Calculated properties

Calculations on InGaZnO₄:Ta (R3m) at a doping concentration of 7.7×10²⁰ cm⁻³ (6.25% of Zn replaced) (layered Ga/Zn ordering, periodically repeated neutral impurities of Cs symmetry, r2SCAN lattice of the pure host crystal, spin-orbit coupling not included) with TASK on r²SCAN geometries (remark: not checked against measurements) yield a rigid-band EF − E_CBM of the pure host at equal electron concentration of 1.644 eV and a DOS(EF) of the pristine host under equivalent rigid-band electron doping of 2.7e+21 per eV per cm³.
Calculations on SiHMe3 adsorbed on bare β-Si3N4(0001) (adsorbed without dissociation, 0.67/nm²) with RPBE-D3//r²SCAN+rVV10 (remark: not checked against measurements; the surface is metastable, as it has a lower form; at best metastable, as a reacted form is lower in r2SCAN+rVV10) yield an adsorption energy (negative if bound) of -1.34 eV.
With r²SCAN ΔSCF on r²SCAN+rVV10 geometries, we obtain for a Si atom (in C3H9Si; bonded to 3 C, and to O of the surface) of reacted SiHMe3 (split into C3H9Si (on O) and H (on Ga)) on pristine (010) facet of β-phase Ga₂O₃ (adsorbed at an areal density of 0.73/nm²) (remark: its lab check passed, but had no case like this; the surface is metastable, as it has a lower form; other products may be lower) a BE(Si 2p3/2) relative to E_vac of the surface prior to adsorption (single-line experimental calibration) of 106.55 eV.
Calculations on an O atom (bonded to 2 In and 2 Zn; 2.88 Å from the defect) at an O vacancy (charge 0; the missing O was bonded to 3 In and 1 Zn; nearest metals In at 2.2 Å, In at 2.3 Å, Zn at 2.4 Å, Zn at 3.2 Å and Zn at 3.2 Å) in a-InGaZnO (In:Ga:Zn = 2:1:3) with LAK on r²SCAN geometries (remark: such values missed their lab check; a learned potential made the glass; it may ionize in a larger cell; includes a lasting rearrangement of the glass) yield a nuclear quadrupole coupling constant C_Q of ¹⁷O of 3.56 MHz.
Calculations on an intermediate of the gas-phase ligand exchange NiCl2 + In(CH3)3 → Ni(CH3)Cl + In(CH3)2Cl (triplet, with both the old and the new bonds) with ωB97M-V//ωB97X-D3(BJ) (remark: not checked against measurements) yield a ΔH(298 K) relative to separated reactants of -109.0 kJ/mol.
Calculations on a pair made of a missing Al atom and the N interstitial (v_Al–Nᵢ) in AuAl (P2₁/m, monoclinic) (Al vacancy at Wyckoff 2e, nearest Au neighbor at 2.61 Å, β = 92°) with RPBE + defect scattering theory (remark: not checked against measurements; a host atom left its site as it relaxed; may depend on the cell's size; only metastable, as the same atoms are lower as a pair) yield a Tr(Δρ0)/(3c) (c → 0) of 32.1 μΩ cm per at.%.
Calculations on B on N's site next to C on N's site in h-BN (P63/mmc) (at the measured lattice, charge 0, spin 1/2, about C1 symmetry, nucleus: B with 2 N at 1.45 to 1.48 Å and 1 C at 1.61 Å, 3.36 Å from the atom with the most spin) with HSE06 yield a ¹¹B nuclear quadrupole coupling eQV_zz/h of 3.53 MHz, an asymmetry of the EFG tensor of 0.09, a Voronoi spin population of the atom of 0.040 electrons, a site-projected net spin of s character (PAW sphere) of 0.007 electrons and a Np↑ − Np↓ in the atom's PAW sphere of 0.019 electrons.
Calculations on the reaction ScCp2Cl* → Sc(cyclo[CCHCHCHCH])CpCl* + H* on Al/Sc-terminated Al3Sc(111) precovered with 6.9 CH3 per nm² (simulation cell of 2.03 nm² in the surface plane) with harmonic transition-state theory on RPBE//rev-vdW-DF2 (remark: the barrier may be far too high, as the path may not begin at the reactant's lowest pose; the surface itself rearranges; the layer rearranges into a higher form than its reference, and a lower one may exist; may be too fast, as any rise to the separated fragments isn't counted) yield a log10 of the probability of reaction per impinging gas molecule at 300 °C, provided the layer does not block it of -28.6.
With r²SCAN+rVV10, we obtain for the reaction Si-N + HBr → Si-Br + H-N of one molecule with one Si-N bond in Si₅₂N₅₆H₁₆ supercell representing Si-rich amorphous SiN:H with 13 at% H (at one reaction site screened for a low transition-state energy, with a 1.78 Å bond, first shell of attacked Si: 3 N and 1 Si, of leaving N: 3 Si at 103° and 113° from that bond) (remark: not checked against measurements; the glass is a bond-switching model) a relative energy ΔE of the reactant complex (free gas + empty glass = 0) of -0.36 eV.
With PBEsol ΔSCF on HSE06 geometries, we obtain for a Si atom (bonded to 3 O at 1.62 to 1.63 Å and 1 Si at 2.55 Å; 1.3 Å from the defect's centre; 5.3 Å into the amorphous SiO2 from the other interface) at an O vacancy (charge 0; 5.5 Å into the amorphous SiO2 from the interface) in a stack of SiO₂-on-silicon system with (110) substrate orientation (remark: atoms' shifts narrowly missed their lab check; one small model of the interface; the frozen core made Si's shifts 12% too large in test molecules; includes this model's interface dipole) a ΔEB(Si 2p) referenced to the mean EB inside the Si without the defect of 3.27 eV, an initial-state (IS) core-level shift ΔEIS of Si 2p, with the mean binding energy inside the defect-free silicon taken as zero of 1.47 eV and a final-state relaxation part of the Si 2p chemical shift vs. the average line inside defect-free silicon of 1.80 eV.
Calculations on H₂O₂ + GeF₂(OH)(SiH₃) → H₂O + GeF₂(OH)(OSiH₃) (in water) (solutes in molecular (undissociated) form, 1 M in pure water, implicit solvation only) with LC-ωPBE-D3(BJ)/SMD//B3LYP-D4 (remark: checked against only a few measurements) yield a free energy of reaction ΔGr (T = 25 °C) of -413.6 kJ/mol.
Calculations on the gas-phase dissociative electron attachment e⁻ + LaCl3(NMe3) → LaCl2(NMe3)⁻ + Cl with PBE0-D3(BJ)//ωB97X-D3(BJ) (remark: not checked against measurements; a ground state's spin is unsure) yield a 0 K thermochemical limit for the reaction of 5.14 eV.
With PBEsol on HSE06 geometries, we obtain for a pair made of a Zn dopant on an Al site and a F dopant on an O site (ZnAl–FO) in α-aluminum(III) oxide (charge -1, spin 1/2, about C1 symmetry, nucleus: Al with 5 O at 1.83 to 2.00 Å, 3.27 Å from the atom with the most spin) (remark: this charge is never the stable one; the sign means little, as η is near 1) an e²qQ/h of ²⁷Al of -2.33 MHz.
Calculations on an O atom (bonded to 2 Ga and 1 Zn; 3.26 Å from the defect) at an O vacancy (charge 0; the missing O was bonded to 3 Ga; nearest metals Ga at 1.3 Å, Ga at 1.8 Å, Ga at 2.9 Å, Zn at 3.4 Å and Ga at 3.5 Å) in amorphous Ga-Zn-O with Ga:Zn = 2:1 with r2SCAN (remark: such values missed their lab check; a learned potential made the glass; includes a lasting rearrangement of the glass) yield a nuclear quadrupole coupling constant C_Q of ¹⁷O of 5.50 MHz and an asymmetry ηQ of the quadrupole coupling tensor of 0.45.
With r²SCAN ΔSCF on r²SCAN+rVV10 geometries, we obtain for a surface C atom (bonded to 3 H, and to C of the adsorbate; 0.2 Å above the adsorbate-free surface's top heavy atom) beside reacted MeCHO (turned into C3H7O (with CH3 from the slab, on Si)) on amorphous SiO₂ (OSiMe3: 2.1 nm⁻², OH: 2.1 nm⁻²) (adsorbed at an areal density of 0.69/nm²) (remark: its lab check passed, but had no case like this; one small patch, and a learned potential made the glass; the surface is metastable, as it has a lower form; other products may be lower) a BE(C 1s) relative to E_vac of the surface prior to adsorption (single-line experimental calibration) of 289.36 eV.
Calculations on the band of the C-H stretch of CH2 bonded to C and three Ru (the higher in wavenumber of 2 such; one mode per cell) at the reacting site before the step Et* + H* → C2H6 (earlier: C2H6 dissociates at a bond to H) on bare (0001)-oriented Ru (lateral cell size 1.0 nm²) with r²SCAN+rVV10 (remark: not checked against measurements) yield a surface-normal component of the infrared intensity per cell of 1.9 km/mol.